Si (space group Fd-3m), molybdenum interstitial at the 90° Shockley partial, Burgers vector 1/6⟨112⟩, line along ⟨110⟩, glide plane (111), core structure: glide set, with the double-period reconstruction, one defect per 15.4 Å of line; HSE06 on r2SCAN geometries (remark: the same calculation in r2SCAN missed its lab check); dislocation binding energy for a Fermi level 0.09 eV above the valence band maximum, positive if attractive 0.37 eV; dislocation binding energy for a Fermi level 0.97 eV above the valence band maximum, positive if attractive 0.37 eV